DFT results

[HISS+SOC] RbK2Bi (P-6m2), (11-20) surface, 12.4 Å film (remark: doubtful: the gap is so narrow that the bands may be crossed or inverted): calculated E_gap = 0.11 eV
[MGGAC] monoclinic HfZr2TiS8 (No. 6): calculated E_gap = 1.16 eV
[r²SCAN+SOC] rhombohedral Pd6Ga8Al (No. 148), (10-11) surface plane, thickness t = 11.7 Å: calculated E_gap = 0.00 eV
[HSE12] rhombohedral Tl2MnSnCl6 (No. 148), (11-20) surface plane, thickness t = 3.7 Å (remark: not the ground state): calculated E_gap = 2.77 eV
[MS1] TiTa4NbGe3 (R3): calculated E_gap = 0.00 eV
[HSE06 hybrid DFT] tetragonal BaZnIn3 (No. 107): calculated E_gap = 0.00 eV
[TM] CaRu2C2 (I4/mmm): calculated E_gap = 0.00 eV
[HSE06 hybrid DFT] tetragonal LaAgGa2Al (No. 119): calculated E_gap = 0.00 eV
[HSE12s] rhombohedral Ni3Fe (No. 166), (11-20) surface plane, thickness t = 4.9 Å: calculated E_gap = 0.00 eV
[HSE06 hybrid DFT] monoclinic Au5Ag2 (No. 15), (001) surface plane, thickness t = 11.2 Å: calculated E_gap = 0.00 eV
[MS2] tetragonal Cd2PbGeP4 (No. 82): calculated E_gap = 0.47 eV
[HSE06 hybrid DFT] Al4NP3 (R3m), (11-20) surface, 7.4 Å film: calculated E_gap = 2.31 eV
[HSE06 hybrid DFT] MgZn2Hg2S3Se2 (C2): calculated E_gap = 1.74 eV
[HSE06 hybrid DFT] CaBi (P63/mmc), (10-10) surface, 4.2 Å film (remark: doubtful): calculated E_gap = 0.50 eV
[HSE06 hybrid DFT] rhombohedral Cd2Zn2S3Te (No. 160), (11-20) surface plane, thickness t = 4.0 Å: calculated E_gap = 3.38 eV
[DFT-LDA] tetragonal YPdBC (No. 129), (100) surface plane, thickness t = 11.1 Å: calculated E_gap = 0.00 eV
[HSE06 hybrid DFT] rhombohedral YHfN2 (No. 166), (11-20) surface plane, thickness t = 6.5 Å: calculated E_gap = 0.00 eV
[r²SCAN+D3(BJ)] ScSiSe3 (R-3): calculated E_gap = 1.47 eV
[DFT-LDA] monoclinic Ti2CPb (No. 12): calculated E_gap = 0.00 eV
[DFT (PBEsol)] trigonal TaWCo4 (No. 164), (10-10) surface plane, thickness t = 12.1 Å: calculated E_gap = 0.00 eV
[HSE06 hybrid DFT] HfAuN, (010)-cut slab, roughly 10 angstroms thick, using the ordered phase's crystallographic axes: calculated E_gap = 0.00 eV
[r2SCAN meta-GGA] Ca2SF2, (11-20)-cut slab, film thickness ~10 Å, plane indexed on the ordered lattice, Zn replacing the outermost Ca atoms: calculated E_gap = 3.04 eV
[HSE12+SOC] tetragonal MgYPt2 (No. 123), (110) surface plane, thickness t = 9.8 Å: calculated E_gap = 0.00 eV
[r²SCAN+SOC] cubic AuZn (No. 198), (001) surface plane, thickness t = 5.0 Å: calculated E_gap = 0.00 eV [expt.: bulk AuZn (CsCl type, Pm-3m): band gap 0 eV (a metal, no gap)]
[r2SCAN meta-GGA] Al2Si2SO5 (Cm): calculated E_gap = 5.01 eV
[DFT-LDA] monoclinic InAlSe2 (No. 15), (001) surface plane, thickness t = 17.2 Å: calculated E_gap = 0.76 eV
[HSE06 hybrid DFT] cubic NaCaP (No. 216), (110) surface plane, thickness t = 19.0 Å: calculated E_gap = 1.99 eV
[r²SCAN+rVV10] rhombohedral TaNiSi (No. 166), (11-20) surface plane, thickness t = 5.8 Å: calculated E_gap = 0.00 eV
[HSE06 hybrid DFT] PdCu4Zn5, (110) film, about 8 Å thick, with Mg for the outermost Zn: calculated E_gap = 0.00 eV
[DFT (PBEsol)] tetragonal CoPtCuAl5 (No. 99), (110) surface plane, thickness t = 8.0 Å: calculated E_gap = 0.00 eV
[HSE06 hybrid DFT] CrTaC2 (P4/mmm), (110) surface, 8.6 Å film: calculated E_gap = 0.00 eV
[HSE06 hybrid DFT] tetragonal YCuSb2 (No. 129), (100) surface plane, thickness t = 8.5 Å: calculated E_gap = 0.00 eV